* reaction CCHCHCHCCH2CH2CO* + O* → CCHCHCHCCHCH2CO* + OH* on the Rh(211) surface: r²SCAN+rVV10//rev-vdW-DF2 (remark: the same calculation in rev-vdW-DF2 missed its lab check; the slab's lower magnetic state isn't used) E_act vs. separately adsorbed reactants 1.22 eV
* reaction Ir(MeCp)(chd)* + H* → Ir(chd)* + MeCpH* on Ir(111), MeCpH: 1-methylcyclopentadiene, chd: 1,3-cyclohexadiene: RPBE//rev-vdW-DF2 (remark: only an estimate, as no saddle converged) E_act vs. separately adsorbed reactants 1.00 eV
* reaction step from Al(CH3)3* and MoO2Br2* to Al(CH3)3Br* and MoO2Br* on the Mo(111) facet: optB88-vdW//rev-vdW-DF2 (remark: the same calculation in rev-vdW-DF2 missed its lab check; close to its periodic image, so may depend on the cell's size; a much lower path may exist; only an estimate, as no saddle converged; further bonds break past the saddle) E_act vs. separately adsorbed reactants 2.48 eV
* elementary step cyclo[C(CH2CH2)CH(O)CHCHCHCH]* + O* -> cyclo[C(CHCH2)CH(O)CHCHCHCH]* + OH* on the Ru(10-15) surface: RPBE//rev-vdW-DF2 (remark: a lower path, on which other bonds change too, may exist) E_act vs. separately adsorbed reactants 1.93 eV
* reaction CH2CHCH* + O* → CH2CCH* + OH* on the Cu(111) surface: r²SCAN+rVV10//rev-vdW-DF2 (remark: the same calculation in rev-vdW-DF2 missed its lab check) E_act vs. separately adsorbed reactants 1.29 eV